Calculated properties

Formula & System & Method & Remark & Result \\
\hline
6-atom zinc cluster on the (0001) surface of titanium & most favorable lying-down configuration & PBEsol & the program warned about an electronic state; the slab's magnetism may be an artefact & shortest Zn-Zn distance within the cluster 2.64 Å; shortest distance to a surface Ti atom 2.50 Å; net Hirshfeld spin moment on the cluster 0.0 μB; adhesion energy against the free cluster frozen in this shape (positive if bound) 10.65 eV \\
amorphous GaZnO_x (Ga/Zn = 2/1) & O atom (bonded to 2 Ga and 1 Zn; 3.33 Å from the defect) at an O vacancy (charge 0; the missing O was bonded to 2 Ga and 1 Zn; nearest metals Ga at 1.6 Å, Zn at 1.8 Å, Ga at 2.3 Å, Ga at 2.5 Å and Zn at 3.4 Å) & LAK on r²SCAN geometries & such values missed their lab check; a learned potential made the glass & quadrupole coupling C_Q of ¹⁷O 5.02 MHz \\